compound	symmetry	method	result
hexagonal ScNiSb	No. 194	r²SCAN	electron occupation of the 3d subshell per scandium atom 1.9; DOS-weighted average of E − EF over occupied Sc 3d states -2.17 eV; electron occupation of the 3d subshell per nickel atom 9.0; DOS-weighted average of E − EF over occupied Ni 3d states -1.86 eV; electron occupation of the 5s subshell per antimony atom 1.6; DOS-weighted average of E − EF over occupied Sb 5s states -10.24 eV
rhombohedral Ac6US12	No. 148	r2SCAN+rVV10	electron occupation of the 3p subshell per sulfur atom 4.5; occupied S 3p band centre relative to the VBM -1.58 eV
tetragonal MgNiGe	No. 139	r²SCAN	electron occupation of the 3d subshell per nickel atom 9.0; DOS-weighted average of E − EF over occupied Ni 3d states -2.14 eV; electron occupation of the 4s subshell per germanium atom 1.6; DOS-weighted average of E − EF over occupied Ge 4s states -9.03 eV; electron occupation of the 4p subshell per germanium atom 3.7; DOS-weighted average of E − EF over occupied Ge 4p states -3.33 eV
hexagonal Sc2O2Se	No. 194	r²SCAN	electron occupation of the 3d subshell per scandium atom 1.3; occupied Sc 3d band centre relative to the VBM -4.08 eV; electron occupation of the 2p subshell per oxygen atom 5.0; occupied O 2p band centre relative to the VBM -4.47 eV; electron occupation of the 4p subshell per selenium atom 4.8; occupied Se 4p band centre relative to the VBM -2.54 eV
orthorhombic Ca3Cu2Ge2	No. 57	r²SCAN	electron occupation of the 3d subshell per copper atom 9.8; DOS-weighted average of E − EF over occupied Cu 3d states -3.27 eV; electron occupation of the 4s subshell per germanium atom 1.7; DOS-weighted average of E − EF over occupied Ge 4s states -8.51 eV; electron occupation of the 4p subshell per germanium atom 4.2; DOS-weighted average of E − EF over occupied Ge 4p states -2.25 eV
rhombohedral HfZr3W8	No. 160	r²SCAN	electron occupation of the 5d subshell per hafnium atom 2.9; DOS-weighted average of E − EF over occupied Hf 5d states -1.76 eV; electron occupation of the 4d subshell per zirconium atom 3.0; DOS-weighted average of E − EF over occupied Zr 4d states -1.71 eV; electron occupation of the 5d subshell per tungsten atom 5.0; DOS-weighted average of E − EF over occupied W 5d states -2.33 eV
La2Cu3Ag	Fmmm	r²SCAN	electron occupation of the 5d subshell per lanthanum atom 2.3; DOS-weighted average of E − EF over occupied La 5d states -2.16 eV; electron occupation of the 4f subshell per lanthanum atom 0.2; DOS-weighted average of E − EF over occupied La 4f states -1.83 eV; electron occupation of the 3d subshell per copper atom 9.7; DOS-weighted average of E − EF over occupied Cu 3d states -3.05 eV
hexagonal Zr6AlTe2	No. 189	r²SCAN	electron occupation of the 4d subshell per zirconium atom 3.2; DOS-weighted average of E − EF over occupied Zr 4d states -1.98 eV; electron occupation of the 3p subshell per aluminum atom 2.4; DOS-weighted average of E − EF over occupied Al 3p states -2.33 eV; electron occupation of the 5s subshell per tellurium atom 1.6; DOS-weighted average of E − EF over occupied Te 5s states -13.37 eV